r2SCAN+rVV10 gives Sr3In2As4 (space group #15) a C11 of 88.4 GPa, a C12 of 21.9 GPa, a C13 of 34.1 GPa, a C22 of 108 GPa, a C23 of 25.8 GPa and a C33 of 62.2 GPa.